First-principles data

We ran r²SCAN+rVV10 on CsLaMgTe3 (Cmcm) and found that its mean Bader charge (Cs) is 0.79 e, its mean Bader charge (La) is 1.75 e, its mean Bader charge (Mg) is 1.59 e and its mean Bader charge (Te) is -1.38 e.
When In5NiMg (#123) is calculated with r2SCAN, the mean Bader charge (Mg) is 1.50 e, the mean Bader charge (Ni) is -0.51 e and the mean Bader charge (In) is -0.20 e.
When MnNbB3 (#63) is calculated with r2SCAN, the mean Bader charge (Nb) is 1.45 e, the mean Bader charge (Mn) is 0.71 e and the mean Bader charge (B) is -0.72 e.
We ran r2SCAN on Ga3AuMg (#11) and found that its mean Bader charge (Mg) is 1.60 e, its mean Bader charge (Au) is -1.57 e and its mean Bader charge (Ga) is -0.01 e.
We ran r2SCAN on BiRh4Sr2As3 (#115) and found that its mean Bader charge (Sr) is 1.40 e, its mean Bader charge (Rh) is -0.51 e, its mean Bader charge (Bi) is 0.29 e and its mean Bader charge (As) is -0.35 e.
We ran r2SCAN on SnFe13La6 (#140) and found that its mean Bader charge (La) is 1.02 e, its mean Bader charge (Fe) is -0.31 e and its mean Bader charge (Sn) is -2.02 e.
When Fr2N2O5 (#46) is calculated with r2SCAN, the mean Bader charge (Fr) is 0.93 e, the mean Bader charge (N) is 0.67 e and the mean Bader charge (O) is -0.64 e.
We ran r2SCAN on Pa3Fr4O10 (#139) and found that its mean Bader charge (Fr) is 0.86 e, its mean Bader charge (Pa) is 2.93 e and its mean Bader charge (O) is -1.22 e.
When ZnBiCsSe3 (#11) is calculated with r²SCAN+rVV10, the mean Bader charge (Cs) is 0.80 e, the mean Bader charge (Bi) is 1.18 e, the mean Bader charge (Zn) is 0.78 e and the mean Bader charge (Se) is -0.92 e.
When Rb4AgZn3F12 (Im-3m) is calculated with r2SCAN, the mean Bader charge (Rb) is 0.90 e, the mean Bader charge (Ag) is 1.18 e, the mean Bader charge (Zn) is 1.53 e and the mean Bader charge (F) is -0.78 e.
When kermesite (Sb2OS2) (P-1) is calculated with r²SCAN+rVV10, the mean Bader charge (Sb) is 1.52 e, the mean Bader charge (O) is -1.28 e and the mean Bader charge (S) is -0.87 e.
We ran r2SCAN on CoPrLi2H8 (#164) and found that its mean Bader charge (Li) is 0.88 e, its mean Bader charge (Pr) is 1.98 e, its mean Bader charge (Co) is 0.25 e and its mean Bader charge (H) is -0.50 e.